Computed values

InGaZnO$_4$ (space group #10), Li substituting for Zn neighboring Sn substituting for Ga, Ga and Zn ordered in rows, charge +1, spin 1/2, about C1 symmetry, nucleus: O with 2 Ga at 1.91 to 2.12 Å and 2 Zn at 1.97 to 2.01 Å, 2.69 Å from the atom with the most spin
functional: DD-PBE0 on HSE06 geometries
¹⁷O isotropic hyperfine coupling constant: -6.68 MHz
anisotropic part b of the ¹⁷O hyperfine interaction (A∥ = a$_{iso}$ + 2b): -7.30 MHz
quadrupolar coupling constant χ of oxygen-17: -2.09 MHz
local spin population from Voronoi analysis: 0.038 electrons

monoclinic HfO$_2$, Nb substituting for Hf neighboring an interstitial N atom, charge -1, spin 1/2, about C1 symmetry, nucleus: O with 3 Hf at 2.14 to 2.24 Å and 1 Nb at 2.23 Å, 2.23 Å from the atom with the most spin
functional: DD-PBE0 on HSE06 geometries
remark: this charge is never the stable one
¹⁷O isotropic hyperfine coupling constant: -0.40 MHz
anisotropic part b of the ¹⁷O hyperfine interaction (A∥ = a$_{iso}$ + 2b): -4.09 MHz
quadrupolar coupling constant χ of oxygen-17: -1.02 MHz
local spin population from Voronoi analysis: 0.039 electrons

ordered Hf$_{0.5}$Zr$_{0.5}$O$_2$ (space group #7), F substituting for O neighboring Y substituting for Hf, polar orthorhombic phase, Hf and Zr in alternate (001) planes, charge -1, spin 1/2, on the O site with 1 Hf and 2 Zr at a mean 2.11 Å, about C1 symmetry, nucleus: O with 2 Zr at 2.03 to 2.22 Å, 1 Hf at 2.11 Å and 1 Y at 3.00 Å, 2.22 Å from the atom with the most spin
functional: DD-PBE0 on HSE06 geometries
remark: this charge is never the stable one
¹⁷O isotropic hyperfine coupling constant: -4.27 MHz
anisotropic part b of the ¹⁷O hyperfine interaction (A∥ = a$_{iso}$ + 2b): -4.27 MHz
quadrupolar coupling constant χ of oxygen-17: 1.47 MHz
local spin population from Voronoi analysis: 0.058 electrons

α-Al$_2$O$_3$, Cl substituting for O neighboring Mg substituting for Al, charge +1, spin 1/2, about C1 symmetry, nucleus: O with 3 Al at 1.86 to 2.02 Å, with the most spin
functional: DD-PBE0 on HSE06 geometries
remark: this charge is never the stable one
¹⁷O isotropic hyperfine coupling constant: -58.0 MHz
anisotropic part b of the ¹⁷O hyperfine interaction (A∥ = a$_{iso}$ + 2b): -113 MHz
quadrupolar coupling constant χ of oxygen-17: -11.8 MHz
local spin population from Voronoi analysis: 0.716 electrons

rock-salt MgO, Ni substituting for Mg, charge +1, spin 1/2, about D4h symmetry, nucleus: O with 5 Mg at 2.09 to 2.11 Å and 1 Ni at 2.13 Å, 2.13 Å from the atom with the most spin, mean of 2 alike
functional: r2SCAN on HSE06 geometries
remark: in a test radical the isotropic part was over 25% off the all-electron value
¹⁷O isotropic hyperfine coupling constant: -52.8 MHz
anisotropic part b of the ¹⁷O hyperfine interaction (A∥ = a$_{iso}$ + 2b): -17.3 MHz

bixbyite In$_2$O$_3$, Ga substituting for In neighboring Zn substituting for In, charge 0, spin 1/2, on the In site with 6 O at a mean 2.18 Å and the In site with 6 O at a mean 2.19 Å, about C1 symmetry, nucleus: O with 4 In at 2.13 to 2.27 Å, 2.71 Å from the atom with the most spin
functional: r2SCAN on HSE06 geometries
remark: a lower, rearranged state exists; in a test radical the isotropic part was over 25% off the all-electron value
¹⁷O isotropic hyperfine coupling constant: -11.9 MHz
anisotropic part b of the ¹⁷O hyperfine interaction (A∥ = a$_{iso}$ + 2b): -14.1 MHz

β-Ga$_2$O$_3$, Ca substituting for Ga neighboring Zn substituting for Ga, charge -1, spin 1/2, on the Ga site with 4 O at a mean 1.84 Å and the Ga site with 6 O at a mean 2.00 Å, about C1 symmetry, nucleus: O with 3 Ga at 1.87 to 2.00 Å, 2.5 Å from the atom with the most spin
functional: DD-PBE0 on HSE06 geometries
¹⁷O isotropic hyperfine coupling constant: -34.1 MHz
anisotropic part b of the ¹⁷O hyperfine interaction (A∥ = a$_{iso}$ + 2b): -21.2 MHz
quadrupolar coupling constant χ of oxygen-17: 3.61 MHz
local spin population from Voronoi analysis: 0.120 electrons

B4 ZnO, Ag substituting for Zn neighboring Mg substituting for Zn, charge 0, spin 1/2, about C1 symmetry, nucleus: O with 3 Zn at 1.94 to 1.99 Å and 1 Ag at 2.08 Å, 2.08 Å from the atom with the most spin
functional: PBEsol on HSE06 geometries
¹⁷O isotropic hyperfine coupling constant: -11.5 MHz
anisotropic part b of the ¹⁷O hyperfine interaction (A∥ = a$_{iso}$ + 2b): -22.4 MHz
quadrupolar coupling constant χ of oxygen-17: -1.68 MHz
local spin population from Voronoi analysis: 0.141 electrons

rutile TiO2 (space group P42/mnm), Os on Ti's site, charge +3, spin 1/2, about D2h symmetry, nucleus: O with 1 Os at 1.84 Å and 2 Ti at 2.14 to 2.15 Å, 1.84 Å from the atom with the most spin, mean of 2 alike
functional: r2SCAN on HSE06 geometries
remark: in a test radical the isotropic part was over 25% off the all-electron value
¹⁷O isotropic hyperfine coupling constant: 1.74 MHz
anisotropic part b of the ¹⁷O hyperfine interaction (A∥ = a$_{iso}$ + 2b): 1.87 MHz

monoclinic ZrO2 (space group P21/c), Tc on Zr's site, charge +2, spin 1/2, about C1 symmetry, nucleus: O with 1 Tc at 1.98 Å and 2 Zr at 2.12 to 2.13 Å, 1.98 Å from the atom with the most spin
functional: DD-PBE0 on HSE06 geometries
¹⁷O isotropic hyperfine coupling constant: -0.36 MHz
anisotropic part b of the ¹⁷O hyperfine interaction (A∥ = a$_{iso}$ + 2b): -4.50 MHz
quadrupolar coupling constant χ of oxygen-17: -5.08 MHz
local spin population from Voronoi analysis: 0.013 electrons

quartz (SiO$_2$) (space group #154), Ge substituting for Si neighboring an interstitial Cu atom, charge +2, spin 1/2, about C1 symmetry, nucleus: O with 1 Si at 1.68 Å, 1 Ge at 1.81 Å and 1 Cu at 1.88 Å, 1.88 Å from the atom with the most spin
functional: r2SCAN on HSE06 geometries
remark: in a test radical the isotropic part was over 25% off the all-electron value
¹⁷O isotropic hyperfine coupling constant: -33.3 MHz
anisotropic part b of the ¹⁷O hyperfine interaction (A∥ = a$_{iso}$ + 2b): -13.8 MHz

rutile GeO2 (space group P42/mnm), vanadium (V, which isn't a vacancy) on Ge's site, charge -1, spin 1, about D2h symmetry, nucleus: O with 3 Ge at 1.86 to 1.93 Å, 3.46 Å from the atom with the most spin, mean of 4 alike
functional: DD-PBE0 on HSE06 geometries
¹⁷O isotropic hyperfine coupling constant: -1.83 MHz
anisotropic part b of the ¹⁷O hyperfine interaction (A∥ = a$_{iso}$ + 2b): -0.26 MHz
quadrupolar coupling constant χ of oxygen-17: 7.95 MHz
local spin population from Voronoi analysis: 0.002 electrons

antiferrodistortive SrTiO$_3$, Mg substituting for Ti neighboring an O vacancy defect, charge +1, spin 1/2, on the O site with 4 Sr and 2 Ti at a mean 2.49 Å, about C1 symmetry, nucleus: O with 2 Ti at 1.93 to 2.02 Å and 3 Sr at 2.65 to 2.85 Å, 2.85 Å from the atom with the most spin
functional: DD-PBE0 on HSE06 geometries
remark: this charge is never the stable one; some of the distortion may be the host's own
¹⁷O isotropic hyperfine coupling constant: -4.99 MHz
anisotropic part b of the ¹⁷O hyperfine interaction (A∥ = a$_{iso}$ + 2b): -6.20 MHz
quadrupolar coupling constant χ of oxygen-17: -1.36 MHz
local spin population from Voronoi analysis: 0.036 electrons

cubic Y2O3 (space group Ia-3), Al on Y's site next to N on O's site, charge +2, spin 1/2, on the Y site with 6 O at a mean 2.28 Å, about C1 symmetry, nucleus: O with 4 Y at 2.24 to 2.34 Å, 3.07 Å from the atom with the most spin
functional: PBEsol on HSE06 geometries
¹⁷O isotropic hyperfine coupling constant: -2.42 MHz
anisotropic part b of the ¹⁷O hyperfine interaction (A∥ = a$_{iso}$ + 2b): -2.20 MHz
quadrupolar coupling constant χ of oxygen-17: 0.64 MHz
local spin population from Voronoi analysis: 0.013 electrons

Si2N2O (space group Cmc21), Al on Si's site next to Al on Si's site, charge -1, spin 1/2, about C1 symmetry, nucleus: O with 2 Si at 1.62 to 1.63 Å, 2.71 Å from the atom with the most spin
functional: HSE
¹⁷O isotropic hyperfine coupling constant: -4.29 MHz
anisotropic part b of the ¹⁷O hyperfine interaction (A∥ = a$_{iso}$ + 2b): -4.66 MHz
quadrupolar coupling constant χ of oxygen-17: -5.26 MHz
electric field gradient asymmetry parameter: 0.18
local spin population from Voronoi analysis: 0.024 electrons
local s-channel spin population (PAW-sphere projection): 0.001 electrons

rutile SnO2 (space group P42/mnm), Mn on Sn's site, charge 0, spin 3/2, about D2h symmetry, nucleus: O with 3 Sn at 2.05 to 2.07 Å, 3.8 Å from the atom with the most spin, mean of 4 alike
functional: r2SCAN on HSE06 geometries
remark: in a test radical the isotropic part was over 25% off the all-electron value
¹⁷O isotropic hyperfine coupling constant: -1.49 MHz
anisotropic part b of the ¹⁷O hyperfine interaction (A∥ = a$_{iso}$ + 2b): -0.31 MHz